In2PSb (I-42d) was studied in CAM-B3LYP, where its theoretical band-gap energy equals 2.85 eV.

Within DFT-HSE06, the (110) surface plane of cubic YAg2Al (Fm-3m, cubic) (9.5-Å-thick slab) is found to have a theoretical band-gap energy of 0.00 eV.

A (100)-cut slab of NbMo2Al8 (thickness: approx. 14 Å, indexing: ordered cell, substitution: Cu for outermost Al) was studied in DFT-HSE06, where its theoretical band-gap energy equals 0.00 eV.

As measured, bulk NiWO4 (wolframite, P2/c) has a band gap of 2.97 eV. The (010) surface plane of monoclinic NiWO4 (P21/c, monoclinic) (4.7-Å-thick slab) was studied in BEEF-vdW, where its theoretical band-gap energy equals 1.19 eV.